Calculated properties

Crystal; Space group; System; Theory; net magnetization [μ_B/atom]
CoNiAgIr; Pmm2, no. 25; uniaxially strained by +0.5% along [010]; HSE; 1.06
DyAlO3; R-3c, no. 167; -; HSE; 1.00